Computed values

[PBE] Ga4 Ni3 in C2/m, monoclinic: average of the 5 shortest interatomic distances from the Ga site = 2.482 Å
[PBE] Al1 Ga1 O3 in Cc, monoclinic: average of the 5 shortest interatomic distances from the Ga site = 1.951 Å
[PBE+D3(BJ)] Ga1 S1 Sb3 Se3 Te2 in Cm, monoclinic: average of the 5 shortest interatomic distances from the Ga site = 2.664 Å